Simulation summary

| Crystal | Symmetry | Theory | p-type doping limit relative to the valence band maximum [eV] | n-type doping limit (E_CBM − EF) [eV] |
|---|---|---|---|---|
| orthorhombic ordered In0.5Al0.5Sb | Pmc2_1 | the study of doping limits (r2SCAN+rVV10, against HSE06's band edges) | -0.79 | -0.11 |